First-principles data

MgZnF4 (Cmmm), (100) surface, 12.9 Å film by DFT (LDA) → specific surface energy 0.70 J m-2